single titanium adatom on a free-standing 2H-MoS2 monolayer compressed biaxially by 2% by rev-vdW-DF2 (remark: the same atoms are lower as another defect; such values missed their lab check) -> (+/0) level relative to the valence band maximum 0.92 eV, (+/0) level's depth below the conduction band minimum 0.89 eV, Fermi-level position of the +1/0 charge-state transition, with the vacuum level as zero -5.15 eV, (0/-) level relative to the valence band maximum 1.88 eV, (0/-) level's depth below the conduction band minimum -0.07 eV, Fermi-level position of the 0/-1 charge-state transition, with the vacuum level as zero -4.19 eV
a-Ga-Zn-O (cation ratio Ga:Zn = 1:5), O atom (bonded to 4 Zn; 3.08 Å from the defect) at an O vacancy holding one H (charge +1; as H on metal; the missing O was bonded to 1 Ga and 2 Zn; nearest metals Zn at 1.7 Å, Zn at 1.9 Å, Ga at 2.4 Å, Zn at 2.8 Å and Zn at 2.8 Å) by r²SCAN (remark: not checked against measurements; a learned potential made the glass; without the cell's charged background, about 0.2 eV higher per unit of positive charge; with the core hole its sign may differ) -> initial-state chemical shift of the O 1s binding energy from its mean in the defect-free film 0.22 eV, initial-state O 1s core-level binding energy shift relative to the same atom in the defect-free structure 0.24 eV
alpha-Al2O3 [R-3c, rhombohedral], Mg_Al-F_O pair, charge -1, spin 1/2, about C1 symmetry, nucleus: Al with 5 O at 1.83 to 2.00 Å, 2.69 Å from the atom with the most spin by DD-PBE0 on HSE06 geometries (remark: this charge is never the stable one) -> ²⁷Al CQ -3.88 MHz, net spin within the atom's Voronoi cell 0.096 electrons
otherwise hydrogen-covered silicon (110) surface, reaction Si3H8(g) → SiH(SiH3)2* + H* (dissociative adsorption) at two top atoms that face each other across a trough (bare Si and bare Si), A = 1.25 nm² per surface cell by r²SCAN+rVV10 -> Si-Si bond length of the newly formed bond in the product 2.36 angstrom, formed H-Si bond length in the final state (FS) 1.49 angstrom
clean GaN(10-10) surface, surface N atom (bonded to 3 Ga, and to C of the adsorbate; 0.1 Å above the adsorbate-free surface's top heavy atom) beside reacted Pt(MeCp)Me3 (split into C8H13Pt (on Ga and N) and CH3 (on Ga)), adsorption density 1.01 nm⁻² by PBEsol ΔSCF on r²SCAN+rVV10 geometries (remark: its lab check passed, but had no case like this; other products may be lower) -> N 1s core ionization energy (relative to the vacuum level of the surface with no adsorbate, calibrated using one experimental peak) 403.24 eV, N 1s binding energy shift relative to the substrate peak 1.16 eV
Cu3Al [Pmmn, orthorhombic], free-standing 0.84 nm thick (100) film, with the a axis shorter than b, 4 atomic layers, 300 K, current along [001], by projection on atomic spheres by r²SCAN -> proportion of the total ballistic conductance G_bal on the Al and Cu atoms of plane 1 from the top 26.2 %, proportion of the total ballistic conductance G_bal on the Al and Cu atoms of plane 2 from the top 23.8 %
clean Rh(111) single-crystal surface, ordered monolayer of the phosphonic acid C8H19O3P (R-PO(OH)2 → RPO3* + H2, R = octyl), packing density 4.6 molecules/nm², 2 per supercell by r²SCAN+rVV10 on rev-vdW-DF2 geometries (remark: not checked against measurements) -> monolayer formation energy per molecule from the uncoated substrate and the vapor (negative values favorable) -1.61 eV, work function of the bare surface 5.25 eV
an O vacancy with added N near the interface of SiO2 on the polar faces of GaN, 0.7 Å into the amorphous SiO2 from interface 1, the Ga face, (0001), of GaN against SiO2 by r²SCAN (remark: one site in one model; shallow levels aren't counted) -> equilibrium trap charge state with the Fermi level at Ev of GaN 1 e, charge state with the lowest formation energy for EF at the CBM of GaN -1 e
clean anatase-TiO2(101) slab, surface O atom (bonded to 2 Ti, and to B of the adsorbate; level with the adsorbate-free surface's top heavy atom) beside intact adsorbed BF3, adsorption density 0.86 nm⁻² by r²SCAN ΔSCF on r²SCAN+rVV10 geometries (remark: its lab check passed, but had no case like this) -> O 1s core ionization energy (relative to the vacuum level of the surface with no adsorbate, calibrated using one experimental peak) 536.33 eV, O 1s binding energy shift relative to the substrate peak 0.75 eV, initial-state component of the O 1s binding energy shift with respect to the substrate line -0.05 eV, final-state component of the O 1s CLS (referenced to the substrate line) 0.80 eV
amorphous Ga2O3 (a-Ga2O3), Ga atom (bonded to 4 O; 3.02 Å from the defect) at an O vacancy (charge +2; the missing O was bonded to 3 Ga; nearest metals Ga at 2.2 Å, Ga at 2.5 Å, Ga at 2.5 Å, Ga at 3.0 Å and Ga at 3.6 Å) by LAK on r²SCAN geometries (remark: such values missed their lab check; a learned potential made the glass) -> quadrupole interaction constant C_Q of the ⁷¹Ga nucleus -14.4 MHz
the aqueous cleavage of the Si-Si bond of SiH(OSiH3)2-SiH3 (a cluster model of silicon's native oxide) by F⁻ with NH4⁺, 3 further explicit waters, etchant at 1 mol/L, its parts already together, associative path by ωB97M-V/C-PCM//B3LYP-D4 (remark: this method missed its lab check) -> free energy of the pre-reaction complex with respect to the isolated reactants at 25 °C 33.8 kJ/mol, activation free energy from the separated reactants to the first transition state (Si–F bond formation) at 25 °C 38.6 kJ/mol, free energy of intermediate 1 (adduct) at 25 °C with respect to the separated reactants 28.0 kJ/mol, ΔG‡ of TS2 (Si–Si scission, 25 °C) measured from the separated reactants 58.4 kJ/mol, relative Gibbs energy ΔG of INT2 (bond cleaved, incoming group bound to the central atom, 25 °C, separated reactants as zero) 37.6 kJ/mol, G_rel of the 3rd TS (2 H transfers, T = 25 °C, separated reactants as reference) 52.2 kJ/mol
reaction Al(CH3)2Cl* → Al(CH3)Cl* + CH3* on Al-terminated γ-TiAl(110) precovered with 6.6 I per nm², in-plane cell area 1.37 nm² by RPBE//rev-vdW-DF2 (remark: the surface itself rearranges; the layer rearranges into a higher form than its reference, and a lower one may exist; an adsorbed state may be short-lived; the saddle has no imaginary mode on a rigid slab; may include a further rebuilding of the surface; the reactant is unbound in this method, so this means little) -> activation energy from the adsorbed reactant 2.95 eV